Calculated properties

formula	symmetry	system	measured	method	result
GeSi3	P3m1, No. 156	ε_[0001] = -1%, uniaxial	-	DFT (PBEsol)	speed of sound (shear waves, polycrystal) 4.306 km/s; ΘD (elastic) 519.3 K
Na3KH4	Pm-3m, No. 221	-	-	DFT (PBEsol)	speed of sound (shear waves, polycrystal) 3.376 km/s; ΘD (elastic) 438.3 K
wurtzite CdTe	P63mc	-	CdTe (phase not stated): Debye temperature 158 K (bulk value); CdTe (zincblende, F-43m): transverse speed of sound 1.7 km/s (300 K)	DFT-LDA	speed of sound (shear waves, polycrystal) 1.579 km/s; ΘD (elastic) 163.8 K
NiRuAl2	Fm-3m	-	-	DFT (PBE)	speed of sound (shear waves, polycrystal) 3.506 km/s; ΘD (elastic) 497.7 K
tetragonal silicon disulfide	I-42d, No. 122	-3% equibiaxial strain in (001)	-	DFT (PBEsol)	speed of sound (shear waves, polycrystal) 2.912 km/s; ΘD (elastic) 347.0 K
Al2InBN4	P-42m, No. 111	-	-	DFT (PBEsol)	speed of sound (shear waves, polycrystal) 4.952 km/s; ΘD (elastic) 755.7 K
zinc silicon nitride	R3m, No. 160	-3% equibiaxial strain in (0001)	-	DFT (PBEsol)	speed of sound (shear waves, polycrystal) 4.381 km/s; ΘD (elastic) 677.5 K
Sc2InN3	I4/mmm	-1.2% uniaxial strain along [001]	-	DFT (PBEsol)	speed of sound (shear waves, polycrystal) 4.768 km/s; ΘD (elastic) 695.4 K
ZnMgTe2	P-4m2, No. 115	-	-	DFT (PBEsol)	speed of sound (shear waves, polycrystal) 1.852 km/s; ΘD (elastic) 197.9 K
CuAu-ordered AlGaN2	-	-	-	DFT (PBEsol)	speed of sound (shear waves, polycrystal) 4.861 km/s; ΘD (elastic) 725.0 K
Al3Sr2BaSi3H3	R3, No. 146	-	-	PET-OMAD-S (machine-learned potential)	speed of sound (shear waves, polycrystal) 3.313 km/s; ΘD (elastic) 407.7 K
tetragonal germanium dioxide	-	-1.2% equibiaxial strain in (001)	unstrained GeO2 (rutile, P42/mnm): transverse speed of sound 4.9 km/s (298 K); unstrained GeO2 (tetragonal, P42/mnm): Debye temperature 870 K	DFT (PBEsol)	speed of sound (shear waves, polycrystal) 4.658 km/s; ΘD (elastic) 734.4 K
Sr2TeS	P4/mmm, No. 123	-	-	DFT (PBEsol)	speed of sound (shear waves, polycrystal) 2.458 km/s; ΘD (elastic) 256.3 K
Zr3TaC4	Pm-3m	-	-	DFT (PBEsol)	speed of sound (shear waves, polycrystal) 4.725 km/s; ΘD (elastic) 674.9 K
Li4IBr3	Pm-3m	-	-	DFT (PBEsol)	speed of sound (shear waves, polycrystal) 2.143 km/s; ΘD (elastic) 254.4 K
Zn2TeS	P-4m2, No. 115	-	-	DFT (PBEsol)	speed of sound (shear waves, polycrystal) 2.325 km/s; ΘD (elastic) 270.7 K
KCs3Cl4	Pm-3m, No. 221	-	-	DFT (PBE)	speed of sound (shear waves, polycrystal) 1.515 km/s; ΘD (elastic) 145.1 K
TaMo3	Fm-3m	-	-	PET-OMAD-S (machine-learned potential)	speed of sound (shear waves, polycrystal) 2.617 km/s; ΘD (elastic) 348.8 K
Zn3MgLi4As4	P-43m, No. 215	-	-	PET-OMAD-S (machine-learned potential)	speed of sound (shear waves, polycrystal) 3.008 km/s; ΘD (elastic) 380.7 K
ScGaN2	P3m1	-1.5% biaxial strain in the (0001) plane	-	DFT (PBEsol)	speed of sound (shear waves, polycrystal) 3.499 km/s; ΘD (elastic) 503.3 K
GaBAsSb	R3m, No. 160	+0.8% equibiaxial strain in (0001)	-	DFT (PBEsol)	speed of sound (shear waves, polycrystal) 3.194 km/s; ΘD (elastic) 383.8 K
InAlN2	P3m1	+1.6% biaxial strain in the (0001) plane	-	DFT (PBEsol)	speed of sound (shear waves, polycrystal) 3.739 km/s; ΘD (elastic) 525.0 K
Zn3MgO4	Cm, No. 8	-	-	PET-OMAD-S (machine-learned potential)	speed of sound (shear waves, polycrystal) 2.834 km/s; ΘD (elastic) 417.2 K
NaLi2Co3O6	C2/m	-	-	DFT (PBEsol)	speed of sound (shear waves, polycrystal) 4.228 km/s; ΘD (elastic) 687.2 K
Ba2SeS	P4/mmm, No. 123	-	-	DFT-LDA	speed of sound (shear waves, polycrystal) 2.284 km/s; ΘD (elastic) 237.0 K
HfZr3N4	Pm-3m	-	-	PET-OMAD-S (machine-learned potential)	speed of sound (shear waves, polycrystal) 3.953 km/s; ΘD (elastic) 576.8 K
HfTiH4	P4/mmm	-	-	DFT-LDA	speed of sound (shear waves, polycrystal) 2.061 km/s; ΘD (elastic) 353.3 K; E_mix (ref. TiH2 and HfH2, both I4/mmm) 5.905 meV atom⁻¹
Li2InGaTe4	I-4	-	-	PET-OMAD-S (machine-learned potential)	speed of sound (shear waves, polycrystal) 1.571 km/s; ΘD (elastic) 166.7 K
β-cristobalite silica	I-42d, No. 122	-	SiO2 (amorphous): transverse speed of sound 3.76 km/s; SiO2 (α-quartz, P3121): Debye temperature 570 K (298 K, from elastic constants)	DFT (PBEsol)	speed of sound (shear waves, polycrystal) 3.650 km/s; ΘD (elastic) 478.6 K
LiNa7S4	P-43m, No. 215	-	-	DFT-LDA	speed of sound (shear waves, polycrystal) 3.123 km/s; ΘD (elastic) 373.8 K
Al4As3Sb	I-42m, No. 121	-	-	DFT (PBEsol)	speed of sound (shear waves, polycrystal) 3.057 km/s; ΘD (elastic) 349.2 K
Zn3BeS4	P-43m, No. 215	-	-	PET-OMAD-S (machine-learned potential)	speed of sound (shear waves, polycrystal) 3.210 km/s; ΘD (elastic) 407.7 K